{"formula": "Ti2Ru3Al", "sg": "P4/mmm, #123", "case": "+3.6% biaxial strain in the (001) plane, other dimensions held", "xc": "HSE06", "computed bandgap [eV]": 0.0}
{"formula": "Mo3Si4Ge2", "sg": "C2, #5", "xc": "r2SCAN", "remark": "doubtful: the gap is so narrow that the bands may be crossed or inverted", "computed bandgap [eV]": 0.1}
{"formula": "NiAl2S4", "sg": "C2/m", "case": "on the lattice of NiGa2S4", "xc": "LDA", "computed bandgap [eV]": 0.0}
{"formula": "TlMgInI2Br4", "sg": "C2, #5", "xc": "LDA", "remark": "doubtful: it relaxed to a cell whose proportions differ from the given one's by over 8%", "computed bandgap [eV]": 1.7}